First-principles data

Nb3C2P (P6_3/mmc, No. 194) | PET-MAD-S 1.6 (machine-learned potential) (remark: without LO-TO splitting) | highest zone-center phonon 551 cm⁻¹
Ir2SnPb3 (Pn-3m, No. 224), +4.5% shear strain between [001] and [110] | optB88-vdW (remark: doubtful) | energy relative to the unstrained cell 2.405 meV/atom
In4N3P (Pm, No. 6) | DFT-HSE06 | volume 17.7 Å³ per atom
Cs2CaH2F2 (I4/mmm, No. 139) | BEEF-vdW | elastic Debye temperature 217.1 K